Simulation summary

[r²SCAN+rVV10] HfO2 in the tetragonal P42/nmc structure with Nd replacing 12.5% of the cations, charge-balanced by vacancies on 3.12% of the O sites, 0 GPa, Hf28Nd4O62 quasirandom supercell, single configuration (remark: the tetragonal cell is distorted, and is tetragonal only on average; the cell is held, and may deform if free): mean Born charge of neodymium = 4.15 e, mean Born charge of hafnium = 5.22 e, mean Born charge of oxygen = -2.62 e